When tetragonal RbNaTe (P4/nmm, #129) is calculated with r2SCAN's bands fitted to HSE06's (with spin-orbit coupling), the band gap used in the calculation (HSE06 with spin-orbit coupling) is 2.76 eV.
We ran r2SCAN's bands fitted to HSE06's (with spin-orbit coupling) on tetradymite Bi$_2$Te$_2$S and found that its band gap used in the calculation (HSE06 with spin-orbit coupling) is 0.18 eV.
We ran r2SCAN's bands fitted to HSE06's (with spin-orbit coupling) on monoclinic SiTeS (P2$_1$/c, #14) and found that its band gap used in the calculation (HSE06 with spin-orbit coupling) is 2.88 eV.
We ran r2SCAN's bands fitted to HSE06's (with spin-orbit coupling) on trigonal AlGeTe$_3$ (P$\bar{3}$1m, #162) and found that its band gap used in the calculation (HSE06 with spin-orbit coupling) is 1.39 eV.
When hexagonal InTe (P6$_3$/mmc, #194) (temperature: 300, bands: hse06, carriers: electrons, doping: 19) is calculated with r2SCAN's bands fitted to HSE06's (with spin-orbit coupling), the band gap used in the calculation (HSE06 with spin-orbit coupling) is 0.70 eV.
When trigonal YSc$_2$N$_3$ (P$\bar{3}$m1, #164) is calculated with r2SCAN's bands fitted to HSE06's (with spin-orbit coupling), the band gap used in the calculation (HSE06 with spin-orbit coupling) is 0.89 eV.
We ran r2SCAN's bands fitted to HSE06's (with spin-orbit coupling) on orthorhombic Ba$_3$TaAs$_3$O (Pnma, #62) and found that its band gap used in the calculation (HSE06 with spin-orbit coupling) is 1.61 eV.
We ran r2SCAN's bands fitted to HSE06's (with spin-orbit coupling) on orthorhombic ZnSiAsP (I2$_1$2$_1$2$_1$, #24) and found that its band gap used in the calculation (HSE06 with spin-orbit coupling) is 1.77 eV.
We ran r2SCAN's bands fitted to HSE06's (with spin-orbit coupling) on rhombohedral In$_6$WO$_{12}$ (R$\bar{3}$, #148) and found that its band gap used in the calculation (HSE06 with spin-orbit coupling) is 3.69 eV.
We ran r2SCAN's bands fitted to HSE06's (with spin-orbit coupling) on AgMg2AlTe4 (I-42m) and found that its band gap used in the calculation (HSE06 with spin-orbit coupling) is 2.47 eV.
When tetragonal Hg$_2$Cd$_2$ZnTe$_5$ (I$\bar{4}$m2, #119) is calculated with r2SCAN's bands fitted to HSE06's (with spin-orbit coupling), the band gap used in the calculation (HSE06 with spin-orbit coupling) is 0.60 eV.
When tetragonal CuBe$_2$GaTe$_4$ (I$\bar{4}$, #82) (temperature: 600, bands: hse06, carriers: holes, doping: 19) is calculated with r2SCAN's bands fitted to HSE06's (with spin-orbit coupling), the band gap used in the calculation (HSE06 with spin-orbit coupling) is 1.38 eV.